First-principles data

Cl diffusion along the Σ5 (210)[001] symmetric tilt grain boundary in fcc Ir by DFT-PBEsol (remark: the same calculation in r2SCAN missed its lab check) -> ΔE_sub of Cl relative to the most stable Cl state there 0.06 eV, energy difference between the substitutional Cl–vacancy pair on Ir sites and the most stable state of Cl there 0.00 eV, relative energy of the Cl interstitial or interstitialcy, referenced to the most stable Cl state there 0.98 eV